According to DFT (LDA), MgLaNi<sub>2</sub>P<sub>2</sub> in P-3m1 has a density of states within about 0.2 eV of the Fermi level of 0.492 states/eV per atom. At the PBEsol+SOC level, a (001) slab of NdP<sub>5</sub> in P2<sub>1</sub>/m (thickness t = 10.4 Å) (remark: doubtful: the result may owe much to the strain of another method's geometry) shows a density of states within about 0.2 eV of the Fermi level of 0.725 states/eV per atom. According to DFT (PBEsol), the (010) surface of BaAsF in C2/m (8.9 Å film) (remark: doubtful: the cell may not be fully relaxed) has a density of states within about 0.2 eV of the Fermi level of 0.211 states/eV per atom. According to DFT (r2SCAN), a (100) slab of Mg<sub>5</sub>Sb in Cmmm (thickness t = 6.6 Å) has a density of states within about 0.2 eV of the Fermi level of 0.407 states/eV per atom. At the HSEsol level, the (100) surface of Nb2Ni in I4/mcm (6.2 Å film) shows a density of states within about 0.2 eV of the Fermi level of 0.863 states/eV per atom. At the hybrid DFT (HSE06) level, a (11-20) slab of Ti<sub>2</sub>SnN in P6<sub>3</sub>/mmc (thickness t = 7.8 Å) shows a density of states within about 0.2 eV of the Fermi level of 0.362 states/eV per atom. At the DFT (LDA) level, SrYSb in I4/mmm shows a density of states within about 0.2 eV of the Fermi level of 1.180 states/eV per atom. At the DFT (r2SCAN) level, a (100) slab of HfNb<sub>2</sub>Mo<sub>8</sub> in C2/m (thickness t = 7.8 Å) shows a density of states within about 0.2 eV of the Fermi level of 0.926 states/eV per atom. At the hybrid DFT (HSE06) level, the (100) surface of HfTaC2 in P4/nmm (9.6 Å film) shows a density of states within about 0.2 eV of the Fermi level of 0.294 states/eV per atom. At the r²SCAN+rVV10 level, Pt<sub>2</sub>Ni<sub>3</sub> in I4/mmm shows a density of states within about 0.2 eV of the Fermi level of 1.149 states/eV per atom, a spin polarisation near the Fermi level of -69.25 % and a largest spin moment on one atom of 0.872 μB. According to DFT (PBEsol), a film with its surfaces parallel to the (100) planes of SrCuZnGe<sub>2</sub> (ca. 9 Å thick, in the ordered crystal's own setting, outermost Zn sites occupied by Cd) has a density of states within about 0.2 eV of the Fermi level of 0.528 states/eV per atom. At the DFT (r2SCAN) level, the (110) surface of CrPt5 in P4/mmm (5.7 Å film) shows a density of states within about 0.2 eV of the Fermi level of 1.284 states/eV per atom, a spin polarisation near the Fermi level of 28.21 % and a largest spin moment on one atom of 3.727 μB. According to DFT (PBEsol), the (100) surface of CaRuRhAs2 in I-4m2 (6.1 Å film) has a density of states within about 0.2 eV of the Fermi level of 0.444 states/eV per atom. According to hybrid DFT (HSE06), a film with its surfaces parallel to the (10-11) planes of Pd<sub>7</sub>Ag<sub>2</sub> (slab thickness ca. 11 Å, Miller indices {311} in the underlying cubic lattice, Cd substitution at the outermost Ag positions) has a density of states within about 0.2 eV of the Fermi level of 0.784 states/eV per atom. At the DFT (PBEsol) level, Ir<sub>3</sub>Ni in Pmmm shows a density of states within about 0.2 eV of the Fermi level of 1.125 states/eV per atom, a mean Fermi velocity of 3.455 10⁵ m/s, a shear modulus (Hill average) of 186.8 GPa, a Young's modulus (Hill average) of 475.6 GPa, a Poisson's ratio (Hill average) of 0.273 and a longitudinal speed of sound in a polycrystal of 5.478 km/s. At the rMS-RPBEl level, a film with its surfaces parallel to the (110) planes of calcium triphosphide (CaP<sub>3</sub>) (~11 Å thick, outermost P replaced by Sb) shows a density of states within about 0.2 eV of the Fermi level of 0.472 states/eV per atom.